First-principles data

Q: What does GGA-PBE give for 2H-AlP ((0001) biaxial strain, ε<sub>∥</sub> = +2%, ε<sub>⊥</sub> = 0)?
A: The total energy per atom referenced to zero strain is 10.17 meV atom⁻¹ and the mean in-plane stress (negative in compression) is 3.679 GPa.

Task: estimate the GFN1-xTB (tight binding) result for a sheet of Mo2SeS3 (+0.8% biaxial strain in its plane).
Answer: total energy per atom referenced to zero strain 1.297 meV atom⁻¹ and average in-plane stress (tensile positive) 0.814 N/m